Compound, Space group, Case, Theory, Remark, Result
α-cristobalite SiO2(101) (4.9 single silanols/nm²), -, "ordered monolayer of the silanetriol C7H10O3Si (O-H* + R-Si(OH)3 → O-Si(OH)2R* + H2O, R = benzyl)", optB88-vdW on rev-vdW-DF2 geometries, this kind of calculation missed its lab check; the silanes aren't cross-linked, packing density with the lower energy per molecule (2.45 vs. 4.9) 2.45 molecules/nm²
4H-SiC, -, "zirconium replacing silicon (ZrSi), Wyckoff site 2a, coordination number 4 with C ligands, mean distance 1.88 Å, each chemical potential equal to the energy per atom of the pure element", r2SCAN with HSE06 band edges, not checked against measurements, E_form (E_F at midgap) 1.85 eV; q minimizing the formation energy E_f(q) at E_F = E_g/2 above the VBM 0.00 e
amorphous In-Zn oxide (In:Zn = 5:1), -, "Zn atom (neighbours O at 1.90, 2.00, 2.07 and 2.07 Å; nearest metal In at 2.87 Å; 2.81 Å from the defect) at interstitial H (charge 0; as H on metal; nearest metals Zn at 1.9 Å, Zn at 2.8 Å, Zn at 3.0 Å, In at 3.0 Å and In at 3.1 Å)", DFT (r2SCAN), a learned potential made the glass; the isotropic part lacks core polarization; this form is never the stable one in HSE06, ⁶⁷Zn isotropic hf coupling -6.9 MHz; ⁶⁷Zn hyperfine tensor eigenvalue closest to zero -6.7 MHz; intermediate-magnitude principal value of the ⁶⁷Zn hyperfine tensor -6.9 MHz; principal ⁶⁷Zn hyperfine coupling constant of largest magnitude -7.0 MHz
"dissociative attachment of a free electron to InFI (gas phase, products InI⁻ and F)", -, -, PBE0-D3(BJ)//ωB97X-D3(BJ), not checked against measurements, reaction threshold energy from thermochemistry at 0 K 2.12 eV
elementary step SiCl2CH3* → SiClCH3* + Cl* on the Ni-terminated (100) surface of δ-Ni2Si (axes b < a < c), -, -, RPBE//rev-vdW-DF2, not checked against measurements, ΔE_rxn (species adsorbed separately) -0.06 eV
Al adatom on free-standing single-layer 1H-MoS2 with a 21.8° tilt boundary of 5- and 7-fold rings containing S-S bonds, -, -, rev-vdW-DF2 on r2SCAN+rVV10 geometries, "not checked against measurements; the highest hop lies on one face, not in the crossing; leaving the opening costs more", "permeation barrier across the sheet, referenced to the lowest-energy site 1.50 eV"
excess hydrogen atom in a-Ti42Si8N50, -, "1 cell, minimum-energy site, neighbor distances d(Ti) = 2.06, 2.08, 2.16, 2.27 Å, excl. ZPE", RPBE on rescaled r2SCAN geometries, not checked against measurements; a learned potential made the glass, ΔE_sol per atom from H2(g) at the lowest-energy site -0.09 eV
hcp Ti, -, "hydrogen diffusing interstitially, path: the lowest for long-range travel", DFT (r2SCAN), a rival form or path lies close; the same calculation in PBEsol missed its lab check, "lowest eigenvalue of the saddle-point elastic dipole tensor relative to the orientation-averaged ground state (positive for lattice expansion) 0.1 eV; second-largest eigenvalue of the migration dipole tensor P_sad − ⟨P_gs⟩, ground state averaged over its orientations, positive sign for dilation 1.7 eV; highest principal value of the activation elastic dipole tensor (saddle point minus orientation-averaged ground state, positive for expansion) 2.8 eV"
gas-phase insertion reaction of SiH2 with WOF4 giving WO(SiH2F)F3, -, -, PBE0-D3(BJ)//ωB97X-D3(BJ), the same calculation in ωB97M-V missed its lab check on transition metals' reaction enthalpies, Δ_rH(298 K) -232.1 kJ/mol
InMe3 adsorbed on bare Cu(111), -, "not dissociated, surface concentration 1.14E14 cm-2", r2SCAN+rVV10, "at best metastable, as a reacted form is lower in r2SCAN+rVV10", "adsorption-induced deformation energy of the surface 0.01 eV; adsorbate preparation energy 0.31 eV; interaction term of the adsorption energy, with adsorbate and surface in their deformed geometries -1.46 eV; nonlocal dispersion contribution to the adsorption energy -0.53 eV"
amorphous indium gallium zinc oxide with an atomic ratio of In:Ga:Zn = 5:1:6, -, "O atom (bonded to 1 In and 3 Zn; 2.77 Å from the defect) at interstitial H (charge -1; as a hydroxyl; nearest metals Zn at 2.4 Å, Zn at 2.5 Å, In at 2.7 Å, Zn at 2.9 Å and Zn at 3.3 Å)", LAK on r2SCAN geometries, "such values missed their lab check; a learned potential made the glass; it may ionize in a larger cell; metals trap two of the electrons, and in HSE06 such forms are almost never as stable as charge +1", ¹⁷O QCC (C_Q) 1.39 MHz
bare Cu(111) versus methylated amorphous SiO2 (SiOCH model) with 2.8 Si-CH3 per nm² and 1.4 OH per nm², -, "initial uptake of RuO4 after the inhibitor (dimethylamino)dimethyl(octyl)silane (100 Pa; a full layer wherever it stays), precursor partial pressure 10 Pa", transition-state theory on rev-vdW-DF2//r2SCAN+rVV10 (no better than guessing on published processes), "this method missed its lab check on sticking probabilities; first steps on ideal surfaces, not a film's selectivity; one patch of a glass that a learned potential made; the limits are for a further step that takes 1 s or no time; the slab may have a lower form; this approach missed its lab check on selectivity; uptake on Cu(111) may be too high; uptake on SiOCH may be too low", "lower bound on log10(r_uptake on Cu(111) / r_uptake on SiOCH) at 250 °C 9.2; orders of magnitude by which uptake on Cu(111) is faster than on SiOCH at 250 °C, upper limit 12.1"
Al2O3 glass, -, "reaction Al-O + CH3OH → Al-OCH3 + H-O of one molecule with one Al-O bond, attack at the Al of one AlO5 unit, on a typical 1.91 Å bond whose leaving O is shared by 4 Al at 91°, 92° and 156° to it", r2SCAN on r2SCAN+rVV10 geometries, not checked against measurements; a learned potential made the glass; other bonds change too; the search is unsure in glasses with a metal; includes a lasting rearrangement of the glass, energy of the unreacted molecule adjacent to the bond vs. the isolated molecule and guest-free glass 3.17 eV
"heavily B-doped diamond (Fd-3m, doping concentration 2.8 × 10²¹ cm⁻³, 1.56% of C lattice sites)", -, "non-SOC calculation, ordered array of neutral impurities, host at its undoped r2SCAN lattice constants", DFT (r2SCAN), not checked against measurements, "rms hole–impurity matrix element times supercell volume at momentum transfer 0.88 Å⁻¹, 0.72 eV from the band edge 3 eV Å³"
4-layer stack of MoSi2N4 in AbBcBbA BcCaCcB AbBcBbA BcCaCcB stacking, -, "registry given bottom first, anions in caps", r2SCAN+rVV10, -, a (constrained to the monolayer lattice constant a_ML) 2.891 angstrom
"Ir(111)-(2×2)-O (θ = 1/4, fcc sites)", -, "surface O atom (bonded to H, and to Si of the adsorbate; 1.8 Å above the adsorbate-free surface's top heavy atom) beside reacted SiH3Cl (split into ClSi (on Ir and O), 2 × H (on Ir) and OH (with O from the slab, with no bond to the surface)), adsorption density 0.98 nm⁻²", r2SCAN on r2SCAN+rVV10 geometries, other products may be lower, "O Bader charge (ground state) -1.43 e; O Bader charge (core-hole state, incl. hole charge) -0.91 e"
HfCoAs, Pnma, "r2SCAN structure, axes b < a < c", LAK + Boltzmann transport with a constant mean free path, "the same calculation in r2SCAN missed its lab check; its Fermi surface is small, so slight doping could change this greatly", "normal Hall coefficient at 295 K (low field along a, negative for n-type conduction) -258 ×10⁻¹⁰ m³/C; weak-field ordinary Hall coefficient at 295 K with the magnetic field along the b axis 8.63 ×10⁻¹⁰ m³/C; 295 K low-field ordinary Hall coefficient (B along c, electrons negative, holes positive) 167 ×10⁻¹⁰ m³/C; direction-averaged ordinary low-field Hall coefficient R_H at 295 K (negative for electrons) -27.7 ×10⁻¹⁰ m³/C"
low-density non-crystalline InGaZnO4 (mass density 4.75 g/cm³), -, "In atom (bonded to 5 O; to 6 O without the defect; 2.01 Å from the defect) at an O vacancy (charge 0; the missing O was bonded to 3 In; nearest metals In at 1.7 Å, In at 1.9 Å, In at 2.0 Å, Zn at 3.1 Å and Zn at 3.4 Å)", HSE06 on r2SCAN geometries, "such values missed their lab check, which had only other elements; a learned potential made the glass", indium-115 quadrupolar coupling C_Q -274 MHz
"Si(111), with one F on each top Si atom", -, "etch step (*Si)3Si• + COF2(g) → (*Si)3SiF + COF(g) (the dangling bond taking F from COF2), 1.15 nm² cell", RPBE//r2SCAN+rVV10, not checked against measurements, "E_ads of the reactant prior to reaction (more negative = stronger binding) 0.09 eV; ΔE_r from isolated reactants to desorbed products -0.36 eV; ΔE_rxn (separated reactants → adsorbed products, before desorption) -0.24 eV; desorption energy (E_des) of the gas-phase product -0.12 eV"
"CH2N* dissociation to CH2* + N* on Si-terminated RhSi(011), a MnP-type structure indexed with b < a < c", -, -, RPBE//rev-vdW-DF2, not checked against measurements, ΔE_rxn (species adsorbed separately) 1.13 eV
gas-phase reaction SiCl(OiPr)3 → SiCl(OiPr)2 + OiPr, -, -, r2SCAN-D4//PBE0-D3(BJ), not checked against measurements, "bond dissociation enthalpy, ΔH_298 485.8 kJ/mol"
elementary step CHC(C)C* + * → CHCC* + C* on Ru(10-15), -, -, harmonic transition-state theory on optB88-vdW//rev-vdW-DF2, the same calculation in rev-vdW-DF2 missed its lab check on barriers, "log₁₀ of the forward rate constant k_f (s⁻¹) at 200 °C 6.4; log₁₀ of the forward rate constant k_f (s⁻¹) at 300 °C 7.6; log₁₀ of the forward rate constant k_f (s⁻¹) at 400 °C 8.5; 300 °C reverse rate constant per site at unit coverages, log10(k/s⁻¹) -3.2"
isolated neutral Sr–Mo diatomic system, -, "spin treatment: unrestricted, state: lowest found", scalar-relativistic Hartree-Fock, the basis may hold a barely bound electron too tightly; unlike r2SCAN's, difference between the numbers of majority- and minority-spin electrons at 0.35 Å 2
interstitial H near the interface of amorphous HfO2 on amorphous InGaZn4O7, -, "1.1 Å into the amorphous HfO2 from interface 1, bonded to 1 O at charge +1, bonded to 1 Hf + 1 Zn at charge -1", TASK, one site in one model; one charge is only metastable; its depth differs with its charge; the same calculation in HSE06 missed its lab check, +1/-1 trap level above the valence band edge of amorphous InGaZn4O7 2.43 eV
isolated neutral P–Te diatomic system, -, "CM-frame energies, classical scattering off the repulsive wall of the lowest electronic state found", scalar-relativistic PBE0, not checked against measurements, momentum transfer cross-section σ_mt at a collision energy of 100 eV 4.33 Å²; momentum transfer cross-section σ_mt at a collision energy of 300 eV 2.54 Å²; momentum transfer cross-section σ_mt at a collision energy of 1000 eV 1.31 Å²; momentum transfer cross-section σ_mt at a collision energy of 3000 eV 0.621 Å²
non-polar Pbcn phase of HfO2 with 3.12% of the cations replaced by In and 3.12% by Nb, -, "cell and ions relaxed to zero stress, single Hf30InNbO64 SQS cell", DFT-LDA, not checked against measurements, smallest pseudocubic lattice constant 4.878 angstrom; median of the three pseudocubic lattice parameters 5.147 angstrom; largest of the three pseudocubic cell lengths 5.649 angstrom
gas-phase reaction MoF6 + H2O2 → Mo(OOH)F5 + HF, -, -, ωB97X-D3(BJ), -, "Mo-O distance (new bond, first product) 1.82 angstrom; MBO(Mo–O) for the new bond in the first product 1.28; Hirshfeld stockholder charge on the first product's molybdenum atom 1.08 e; r(H–F) for the bond formed in the second product 0.93 angstrom; Mayer bond order of the new H-F bond in the second product 0.97"
"Lu-substituted ZnO (P63mc, Zn-site dopant fraction 2.78%, dopant concentration 1.2×10²¹ cm⁻³)", -, "non-SOC calculation, ordered array of neutral impurities, host at its undoped r2SCAN lattice constants", LAK on r2SCAN geometries, the same calculation in HSE06 missed its lab check, computed change in the gap between the host-like VBM and CBM on doping 0.031 eV
HfGa2, I41/amd, r2SCAN structure, LAK + Boltzmann transport with a constant relaxation time, the same calculation in r2SCAN missed its lab check on Hall coefficients for a constant mean free path; a component's sign depends on the scattering that is assumed, "normal Hall coefficient at 295 K (low field along a, negative for n-type conduction) 1.31 ×10⁻¹⁰ m³/C; 295 K low-field ordinary Hall coefficient (B along c, electrons negative, holes positive) -1.29 ×10⁻¹⁰ m³/C; direction-averaged ordinary low-field Hall coefficient R_H at 295 K (negative for electrons) 0.441 ×10⁻¹⁰ m³/C"
gaseous CH2NHMe, -, name: methylaminomethyl radical, ωB97M-V//ωB97X-D3(BJ), not checked against measurements; more diffuse functions might bind the anion more; the ion is at best metastable, vertical detachment energy (VDE) of the anion 0.09 eV
rutile TiO2 supercell (8 formula units) containing 1 oxygen vacancy and 2 B substituting for Ti, -, "most stable configuration found, cell and ions fully relaxed, P1 symmetry, ideal rutile axes (a ≤ b)", r2SCAN+rVV10, not checked against measurements; the rutile cell is probably only metastable, lattice parameter a 4.576 angstrom; lattice parameter b 4.646 angstrom; lattice parameter c 2.933 angstrom; V/f.u. 31.17 Å3; maximum deviation from 90° of the angles between lattice vectors 0.8 °
an adlayer of atomic N on Sc/Si-terminated ScSi(010) (axes c < a < b), -, 1.16 nm² cell, rev-vdW-DF2, the surface itself rearranges; lies above a mixture of thinner and denser layers in rev-vdW-DF2; the thin slab's top layer has slid, "work function of the adsorbate-covered surface at 12.0 per nm² 3.39 eV; adsorbate Bader charge, averaged over the adlayer, at 12.0 adsorbates/nm² -2.04 e"